Calculated properties

With r2SCAN meta-GGA, we obtain for AuRhSnS3 [Cmcm] an ε_1 at 633 nm of 8.7 and an ε″(633 nm) of 14. With r²SCAN shifted to the HSE06 gap, we obtain for MgCdS2 [P4/mmm] an ordinary refractive index at 589 nm of 2.61 and an index of refraction for c-polarized light (589 nm) of 2.62.